DFT results

Compound; Functional; Refractive index at 589 nm (across c); Refractive index at 589 nm (along c)
cordylite (NaBaCe2(CO3)4F); r2SCAN+U shifted to the HSE06 gap; 1.73; 1.57